{"formula": "germanium monoxide", "case": "two-dimensional structure", "xc": "HSE06", "calculated smallest direct gap [eV]": 3.208}